First-principles data

crystal	space group	system	functional	shear modulus [GPa]	Young's modulus [GPa]
Nb2Os5SnB2	P4/mbm	-	PBE	138	357
EuZr₂NbN₄	R-3m, #166	-	r²SCAN	141	349
Sc₃SiC₄	Immm, #71	-	r²SCAN	145	346
HfFeB3	Cmcm	-	r²SCAN	201	461
Y₂ReOs₃	P6₃/mmc, #194	ISPIN = 1	PBE	46	130
CaReB4	Cmmm	-	r²SCAN	189	436
IrB	P6₃/mmc, #194	-	r²SCAN	95	256
beta-V2N	P-31m	-	PBE	145	367
Ba₅P₄	Cmce, #64	-	r2SCAN+rVV10	20	51
ScPtZn	Cmcm, #63	-	r²SCAN	53.2	141
Re₂BeSi₃	I4₁md, #109	-	r²SCAN	212	497
Ti₂VAl	Fm-3m, #225	-	r²SCAN	62	159
UTa₂B₆	P6/mmm, #191	-	r²SCAN	239	553
B2 CoBe	-	-	PBE	121	302
LiAl₂RuO₆	R3, #146	-	r²SCAN	112	281
SmZn₅	P6/mmm, #191	-	PBE	42.3	107